We ran HSE06 on r2SCAN geometries on a Ga atom (neighbours O at 1.81, 1.84, 1.86 and 1.91 Å; nearest metal Zn at 3.10 Å; 2.97 Å from the defect) at interstitial H (charge 0; as H on metal; nearest metals Zn at 1.6 Å, In at 2.0 Å, Zn at 2.5 Å, Zn at 2.7 Å and Ga at 3.0 Å) in amorphous form of InGaZnO₄ (remark: a learned potential made the glass; the structure isn't a minimum in HSE06; this method's Ga and In couplings were 30 to 70% too small in two measured radicals; the isotropic part lacks core polarization; this form is never the stable one in HSE06) and found that its A_iso(⁶⁹Ga) is -20.2 MHz, its principal value of A(⁶⁹Ga) with the smallest magnitude is -19.9 MHz, its principal value of A(⁶⁹Ga) with the second-largest magnitude is -20.0 MHz and its principal value of A(⁶⁹Ga) with the largest magnitude is -20.6 MHz.